Calculated properties

At the PET-MAD-S 1.6 (machine-learned potential) level, a neutral Hf vacancy in Hf2RuAl3 (space group R-3m) (24-atom cell, from the pure elements) shows a formation energy of 3.52 eV.
At the r2SCAN level, the ZrLaSi(100) surface (space group No. 129) (t_film = 8.5 Å) shows a mean distance to the nearest neighbour of 2.866 Å, a distance between the film's outermost nuclei of 6.598 Å and a shortest distance between two atoms of 2.724 Å.